## InSbSe3, neutral Se vacancy (next to 3 In and 3 Sb) in a sheet, 20-atom cell
DFT-LDA results
ionization potential: 5.36 eV

## Al6AsPSb4 [#1], B(Al) (site 6 of 6), 1-in-24 replacement
DFT-LDA results
remark: doubtful: it includes the strain energy of another functional's geometry
substitution energy: 2.16 eV

## CsHgBiF6 (cesium mercury bismuth fluoride) [#149], neutral V(F), 27-site supercell
PBE0 results
calculated gap between filled and empty levels: 2.338 eV
net spin moment of the cell: 1 μB

## Tb2O2Te [I4/mmm]
r2SCAN meta-GGA results
largest spin moment on one atom: 5.876 μB

## As3Cu4GeSr2 [#21], Hf(Sr), 1-in-6 replacement
r2SCAN meta-GGA results
substitution energy: 2.17 eV

## CoPt2Ni2 intermetallic [#160], (11-20) face, 7.9-Å-thick slab
r2SCAN meta-GGA results
surface energy: 2.04 J/m2

## TiAg4 intermetallic [#87], (1 0 0) face, 6.4-Å-thick slab
EAM (force field) results
surface energy: 1.23 J/m2

## CoK5O2Po [#123], Te(Po), 1-in-4 replacement
DFT (PBEsol) results
net spin moment of the cell: 8 μB
largest spin moment on one atom: 1.639 μB

## 15R-silicon carbide [#160], Ag(Si) (site 2 of 5), 1-in-20 replacement
DFT (PBEsol) results
calculated widest gap near the Fermi level: 0.480 eV
calculated gap between filled and empty levels: 0.000 eV
experimental value: undoped SiC (15R, R3m): band gap = 3.0 eV (indirect)

## YPtSn intermetallic [#189], (10-10) face, 6.4-Å-thick slab
r2SCAN meta-GGA results
calculated band gap: 0.00 eV

## Sc5C (scandium carbide) [#166], P(C), 1-in-4 replacement
HISS results
density of states within about 0.4 eV of the Fermi level: 0.862 states/eV per atom

## PtAu2Sn3 intermetallic [#167], Ge(Sn), 1-in-12 replacement
r2SCAN meta-GGA results
density of states within about 0.4 eV of the Fermi level: 0.346 states/eV per atom